* reaction Rh(C2H4)2Cp(g) + 9/2 N2H4(g) → Rh(s) + 9 HCN(g) + 11 H2(g): CCSD(T) with measured sublimation enthalpies ΔH_rxn(298 K) 5.43 eV